## In₂SeS, free-standing 2D crystal, double layer, interlayer rotation 180°, Se at the S top site
r2SCAN+D4 results
remark: doubtful
ionization energy: 6.40 eV

## WSSe, sheet, two layers, parallel, Se over a hollow
DFT (r2SCAN) results
remark: doubtful
ionization energy: 5.78 eV

## GaTe, free-standing 2D crystal, bilayer, 180° twist, Te above a hollow site
DFT (r2SCAN) results
ionization energy: 5.03 eV

## BiSbSe₂Te, free-standing 2D crystal, bilayer, one layer rotated by 180°, Se directly above Se
rVV10 results
ionization energy: 5.63 eV

## CdCl₂, free-standing 2D crystal, parallel-stacked bilayer, Cl on top of Cd
hybrid DFT (HSE06) results
ionization energy: 8.94 eV

## PtSe₂, free-standing 2D crystal, bilayer, 0° twist, Se over deeper-lying Se
r2SCAN+rVV10 results
ionization energy: 5.34 eV

## WS₂, free-standing 2D crystal
HSEsol results
ionization energy: 6.10 eV

## MgI₂, free-standing 2D crystal, parallel-stacked bilayer, I on top of Mg
PBE+D3(BJ) results
ionization energy: 6.32 eV